Simulation summary

HgMn2SnCl8 in P2/m by r2SCAN+U+rVV10 => field gradient Vzz (Mn) -1.04 ×10²¹ V/m², field gradient's asymmetry (Mn) 0.54, quadrupole coupling size (Mn) 8.32 MHz, highest NQR line (Mn) 2.37 MHz, field gradient Vzz (Sn) 2.20 ×10²¹ V/m², field gradient's asymmetry (Sn) 0.77
Mg2MnRh3 in Cmmm, no. 65 by r²SCAN => electrons per atom (filled shells, Mn 3d) 5.5, band centre from the Fermi level (filled shells, Mn 3d) -2.63 eV, electrons per atom (filled shells, Rh 4d) 8.7, band centre from the Fermi level (filled shells, Rh 4d) -2.11 eV